Ba4Se2IBr (P2/m) by r2SCAN+rVV10 -> electronic DOS at the Fermi energy 0.46 per eV per atom